Computed values

r2SCAN+rVV10 run on triclinic Al11O15N(101) surface (P1) finished: surface energy per unit area = 2.2 J/m²
r2SCAN+rVV10 run on tetragonal La2AlSb4 (P-4m2) finished: average volume per atom = 29 Å³ per atom
GGA-PBEsol run on monoclinic Ag8In8Te7Se8Cl (C2) finished: D_calc = 5.75 g/cc, formation energy with respect to competing phases = 52 meV/atom, DOS at the Fermi level = 0.16 per eV per atom
HSE run on monoclinic CuHg12Cd11O24 (C2/m) finished: calculated energy band gap = 1.9 eV
r²SCAN run on Ho6FeSb2 (P-62m) finished: enthalpy of formation = -0.6 eV per atom
r2SCAN+U run on monoclinic Fe2V4O13(110) surface (P21/c) finished: ΔE_H* (anion site) = -1.33 eV
HSEsol run on monoclinic Mg8Sn8BiSb15 (C2) finished: average volume per atom = 34 Å³ per atom
RPBE run on monoclinic Pd8Si2P(201) surface (C2/m) finished: adsorption energy of intact H2O (RPBE) = -0.18 eV
r²SCAN run on rhombohedral AlSe (R-3m) finished: energy of the lowest opposite-spin conduction state above the conduction band minimum = 0.00 eV, interband spacing to the next-higher band at the electron band edge = 1.33 eV, minimum splitting between the top two valence bands near the VBM = 1.42 eV, lowest hole effective mass in any crystal direction = 0.19 m0, hole effective mass in the heaviest direction = 2.64 m0, energy separation between the VBM and the opposite-spin valence band edge = 0.00 eV
r²SCAN run on Cu2HfIn (P63/mmc) finished: mean energy for a set of vacant lattice sites = 1.47 eV
r²SCAN run on rhombohedral Cs6PdSn2 (R-3m) finished: magnetic moment = 0.0 μB/atom
r2SCAN+rVV10 run on monoclinic Pb23CoSn8Te32 (Cm) finished: enthalpy of formation = -0.4 eV per atom